Calculated properties

1. monoclinic hafnium dioxide in P2_1/c, point defect As_Hf, charge 0, spin 1/2, about C1 symmetry, nucleus: O with 3 Hf at 2.12 to 2.19 Å, 2.46 Å from the atom with the most spin: PBEsol on HSE06 geometries (remark: this charge is never the stable one) ¹⁷O A_iso -46.3 MHz, ¹⁷O axial hyperfine parameter b with A∥ = a + 2b -19.6 MHz, e²qQ/h for ¹⁷O -1.85 MHz, N↑ − N↓ in the atom's Voronoi cell 0.131 electrons
2. an isolated pair of neutral Co and Os atoms, lowest electronic state found, relative to the separate atoms: scalar-relativistic r2SCAN (remark: not checked against measurements; r2SCAN's free Co atom has a configuration that isn't the lowest in CCSD(T); lacks spin-orbit coupling, which matters here) two-body interaction energy at 1 Å separation 135.0 eV, two-body interaction energy at 1.1 Å separation 79.19 eV, two-body interaction energy at 1.2 Å separation 45.71 eV, two-body interaction energy at 1.3 Å separation 25.88 eV, two-body interaction energy at 1.4 Å separation 14.27 eV, two-body interaction energy at 1.5 Å separation 7.371 eV
3. beta-carborundum, point defect Co_Si, [defect] = 1×10²⁰ cm⁻³, q = +1, ignoring scattering from mobile carriers: HSE06 (partly with r2SCAN force constants) + T-matrix and Boltzmann transport (remark: the same calculation in r2SCAN missed its lab check on dopants that give free carriers; the defect's scattering is probably a little low; from a small supercell, whose images affect the defect strongly) ⟨τ_ph-def⁻¹⟩ at 2 THz (IFC perturbation only) 0.043 ns⁻¹, ⟨τ_ph-def⁻¹⟩ at 3 THz (IFC perturbation only) 0.23 ns⁻¹, ⟨τ_ph-def⁻¹⟩ at 4 THz (IFC perturbation only) 0.75 ns⁻¹, ⟨τ_ph-def⁻¹⟩ at 6 THz (IFC perturbation only) 3.8 ns⁻¹, ⟨τ_ph-def⁻¹⟩ at 8 THz (IFC perturbation only) 21 ns⁻¹, ⟨τ_ph-def⁻¹⟩ at 12 THz (IFC perturbation only) 39 ns⁻¹
4. SiCl-covered Si-terminated ZrSi2(021) (c < a < b setting), lateral cell area: 0.92 nm²: RPBE//rev-vdW-DF2 (remark: not checked against measurements; lies above a mixture of thinner and denser layers in rev-vdW-DF2) coverage-dependent average formation energy per adsorbate, θ = 4.4 nm⁻², relative to SiH4, HCl and H2 in the gas phase -0.85 eV
5. bare Ru(0001) surface against a hydroxylated ZrO2(-111) surface of the monoclinic phase, with 4.5 bridging OH per nm², initial uptake of bis(ethylcyclopentadienyl)ruthenium after the inhibitor trimethoxy(propyl)silane (100 Pa; a layer with a one-molecule gap in each cell wherever it stays), precursor pressure of 10 Pa: transition-state theory on rev-vdW-DF2//r2SCAN+rVV10 (no better than guessing on published processes) (remark: this method missed its lab check on sticking probabilities; first steps on ideal surfaces, not a film's selectivity; this approach missed its lab check on selectivity; uptake on ZrO2 may be too low) log10 of the uptake rate ratio of Ru(0001) to ZrO2 at 150 °C 30.3, log10 of the uptake rate ratio of Ru(0001) to ZrO2 at 250 °C 25.7, log10 of the uptake rate ratio of Ru(0001) to ZrO2 at 350 °C 22.5
6. reaction W(PF3)2(g) + e⁻ → W(PF3)⁺(g) + PF3⁻(g) + e⁻: B2GP-PLYP-D3(BJ)//ωB97X-D3(BJ) (remark: not checked against measurements) reaction threshold energy from thermochemistry at 0 K 9.23 eV
7. zinc monoxide (ZnO), point defect Li_Zn, chemical potentials referenced to the elemental phases: HSE06 (remark: a lower state may be missing; not checked against measurements) defect formation enthalpy with the Fermi energy at midgap 0.61 eV, lowest-formation-energy charge state at midgap -1 e, formation energy at the VBM for charge state -1 1.88 eV
8. amorphous Si2N2O functionalized with NH2 at 1.7/nm², OH at 3.4/nm² and NH at 3.4/nm², (cyclopentadienyl)tris(dimethylamido)hafnium adsorbed, 1.18 nm² surface unit cell, gas-phase pressure of 10 Pa: transition-state theory on r2SCAN+rVV10 (remark: not checked against measurements; one patch of a glass that a learned potential made; the slab has a lower form) log10 of the equilibrium fractional coverage by the intact molecule at 250 °C, ignoring reactions -6.6
9. Sn3Sr5 in I4/mcm, geometry optimized at the r²SCAN level: LAK (remark: the structure isn't fully relaxed; its Fermi surface is small, so slight doping could change this greatly) mean Fermi velocity v_F 2.18 ×10⁵ m/s
10. the reactant complex of the gas-phase ligand exchange Nb(CH3)3Cl2 + SiH2Cl2 → Nb(CH3)2Cl3 + SiH2ClCH3, singlet: PBE0-D3(BJ)//ωB97X-D3(BJ) (remark: not checked against measurements) H(298 K) − ΣH(free reactants, 298 K) -12.5 kJ mol⁻¹
11. GeSi3 in P-4m2, point defect Cu_Ge, chemically ordered alloy: HSE06 (remark: less sure for a partly filled d or f shell; this method missed its lab check) (−1/0) level relative to the valence band maximum 0.41 eV, (−1/0) level's depth below the conduction band minimum 0.52 eV
12. aqueous-phase ligand substitution [Co(H2O)6]²⁺ + C2H4NO2⁻ → [Co(C2H4NO2)(H2O)4]⁺ + 2 H2O, ligand, in any protonation state: acetohydroxamate: LC-ωPBE-D3(BJ)/SMD//B3LYP-D4 with no outer waters (remark: the same calculation in ωB97M-V/SMD missed its lab check; the method's mean absolute error on like measurements is 8.8 log units) log10 K_assoc at T = 25 °C 16.8
13. α-cristobalite SiO2(101) surface with a single-silanol density of 4.9 nm⁻², reaction O-SiMe2(NMe2)* + NH2 → O-SiMe2(NMeCH2)* + NH3 (hydrogen abstraction by a radical; following O-H* + SiMe2(NMe2)2 → O-SiMe2(NMe2)* + HNMe2; the grafted Si is bonded to one O of the surface), lateral cell area of 1.63 nm²: r2SCAN+rVV10 transition-state interatomic distance of the N–H bond made in the reaction 1.44 Å, TS bond length of the C–H bond that is cleaved 1.23 Å, lower bound on the imaginary frequency of the transition state 733 cm⁻¹
14. amorphous Al2O3 surface at a coverage of 7.2 OH per nm², C atom (bonded to 3 H and S) of intact adsorbed MeSO3H, adsorption density 0.90 nm⁻²: r2SCAN on r2SCAN+rVV10 geometries (remark: one small patch, and a learned potential made the glass; the surface is metastable, as it has a lower form; at best metastable, as a reacted form is lower) ground-state q_Bader(C) -0.20 e, Bader charge of C with the core hole (hole charge included) -1.20 e, increase in the adsorbate's Bader electron population with the core hole (an overestimate of the charge transfer) 0.10
15. krutaite (copper diselenide), geometry optimized at the r²SCAN level: PBEsol + Boltzmann transport with a constant relaxation time (remark: the same calculation in r2SCAN missed its lab check on Hall coefficients for a constant mean free path) ordinary R_H (295 K, B → 0) 3.21 ×10⁻¹⁰ m³/C
16. gaseous Al(nBu)Cl2, name: butyldichloroaluminium: ωB97X-D3(BJ) net atomic charge of aluminum in the Hirshfeld scheme 0.48 e, Hirshfeld charge on the butyl ligand -0.03 e, Hirshfeld partial charge on each chlorine atom -0.23 e